First-principles data

| crystal | space group | case | theory | result |
|---|---|---|---|---|
| Cu2VO3(AsO4) | Cm | - | r²SCAN | shear modulus 29.4 GPa; Young's modulus 75.5 GPa; Poisson ratio 0.28; density 4.37 g/cm³; hydrostatic bulk modulus 26.3 GPa; universal anisotropy index 7.1 |
| InNbF6 | R-3m | - | r²SCAN shifted to the HSE06 gap | refractive index at 589 nm (across c) 1.71; refractive index at 589 nm (along c) 1.74 |
| LaGdO2Te | I4mm | - | r²SCAN | calculated band gap 2.1 eV |
| TiTaFeRu | F-43m | - | r²SCAN | states at the Fermi level 0.44 per eV per atom |
| CrB-type YbSi | - | - | r²SCAN | interband ε2 (0.5 eV) 47; interband ε2 (0.75 eV) 32; interband ε2 (1 eV) 20; interband ε2 (1.25 eV) 13; interband ε2 (1.5 eV) 11; interband ε2 (2 eV) 8.8 |
| FeNi2 | Immm | - | r²SCAN | absorption of a small sphere in water (400 to 700 nm) 12 μm²/μm³; absorption of a small sphere in water (700 to 1350 nm) 4.3 μm²/μm³ |
| isokite (CaMgPO₄F) | - | - | r²SCAN | hole mass (at 11° from [101]) 3.9 m_e; hole mass (along b) 10 m_e; hole mass (at 7° from [10−1]) 14 m_e |
| In3SnBi4 | C2/m | - | r²SCAN+rVV10 | mean Bader basin volume (In) 26.2 Å³; mean Bader basin volume (Sn) 29.7 Å³; mean Bader basin volume (Bi) 33.1 Å³ |
| AmCs₂S₃ | #12 | - | r²SCAN+rVV10 | magnetic moment 0.0 μB/atom |
| ordered Mg₀.₆Zn₀.₄ | #71 | - | r²SCAN | formation energy -0.1 eV/atom |
| Ga₄Co₂La₃ | #12 | - | r²SCAN | plasma frequency 1.97 eV; rms Fermi velocity 2.25 ×10⁵ m/s; resistivity times mean free path 30.9 ×10⁻¹⁶ Ω m²; lowest plasma frequency 1.82 eV; highest plasma frequency 2.10 eV; resistivity times mean free path along best axis 26.6 ×10⁻¹⁶ Ω m² |
| Sc₃Tl₂CsF₁₂ | #166 | - | r²SCAN | electrons per atom (filled shells, Sc 3d) 1.0; band centre from the valence band top (filled shells, Sc 3d) -3.34 eV; electrons per atom (filled shells, F 2p) 5.6; band centre from the valence band top (filled shells, F 2p) -2.52 eV |
| Zn₂Au₄Pd₃ | #12 | - | r²SCAN | states at Fermi level with spin-orbit coupling 0.31 per eV per atom |
| Pt₉Ca₃B₂As | #164 | - | r²SCAN | formation energy -0.7 eV/atom |
| Pd₃CoBi₂O₈ | #2 | - | r²SCAN+U | magnetic moment 0.0 μB/atom |
| ScCoRuGe | F-43m | 99Ru Mössbauer spectrum | r²SCAN | isomer shift against Ru metal (Ru) -0.50 mm/s; quadrupole coupling (Ru) 0.00 mm/s |
| RhY₃ | #63 | - | r²SCAN | states at the Fermi level 1.00 per eV per atom |
| tetragonal PbTl₃Br₅ | - | - | r²SCAN shifted to the HSE06 gap + SOC | onset of direct absorption at 1 per μm 2.99 eV; calculated onset above band gap 0.11 eV; onset of direct absorption at 10 per μm 3.28 eV; direct absorption at 589 nm 0.00 per μm; efficiency of an ideal solar cell 0.5 μm thick by direct absorption 4.8 % |
| CaAg2InS4 | I-42m | - | r²SCAN | absorption of a small sphere in water (400 to 700 nm) 5.2 μm²/μm³; absorption of a small sphere in water (700 to 1350 nm) 12 μm²/μm³ |
| CaSiTeO₆ | #163 | - | r²SCAN | elastic constant (C11) 324 GPa; elastic constant (C12) 127 GPa; elastic constant (C13) 59.3 GPa; elastic constant (C33) 147 GPa; elastic constant (C44) 53.5 GPa; elastic constant (C15) 19.7 GPa |
| Pt₉Hf₂Ge | #123 | - | r²SCAN | absorption of a small sphere in water (400 to 700 nm) 7.7 μm²/μm³; absorption of a small sphere in water (700 to 1350 nm) 2.1 μm²/μm³ |
| Nb2CrMn | P4/mmm | - | r²SCAN | formation energy 0.1 eV/atom |
| Sn₂RhY₆ | #189 | - | r²SCAN | resistivity times mean free path along worst axis 68.1 ×10⁻¹⁶ Ω m²; spin polarisation of current 6 % |
| LiCu2O3 | Pmmn | - | r²SCAN | wavelength (dip in reflectance) 650 nm; reflectance (dip in reflectance) 35 % |
| Al₃IrNb₁₂ | #47 | - | r²SCAN | plasma frequency 2.94 eV; rms Fermi velocity 2.46 ×10⁵ m/s; resistivity times mean free path 15.0 ×10⁻¹⁶ Ω m²; lowest plasma frequency 2.71 eV; highest plasma frequency 3.14 eV; resistivity times mean free path along best axis 13.2 ×10⁻¹⁶ Ω m² |
| MgPtZn | P-6m2 | - | r²SCAN | formation energy -0.6 eV/atom |
| LiMnV(PO4)3 | P-1 | - | r²SCAN+U | magnetic moment 0.0 μB/atom |
| Sn₂Sr₃N₂ | #139 | - | r²SCAN | interband ε2 (0.5 eV) 18; interband ε2 (0.75 eV) 14; interband ε2 (1 eV) 11; interband ε2 (1.25 eV) 5.4; interband ε2 (1.5 eV) 3.4; interband ε2 (2 eV) 3.5 |
| Pt₉Mn₂Nb | #123 | - | r²SCAN | quadrupole coupling size (Mn) 3.08 MHz; highest NQR line (Mn) 0.923 MHz |
| CuC₃N₃H₄Cl | #2 | - | r²SCAN+rVV10 | energy above hull 238 meV/atom; cohesive energy 4.48 eV/atom; density 2.33 g/cm³ |
| Zn₄AuCa₅ | #123 | - | r²SCAN | interband ε2 (3 eV) 6.3; interband ε2 (5 eV) 4.5 |
| AgNa₂ICl₆ | #1 | - | r²SCAN+rVV10 | nearest neighbours (Ag–Cl) 2.45 Å; nearest neighbours (I–Cl) 2.48 Å; nearest neighbours (Na–Cl) 2.63 Å |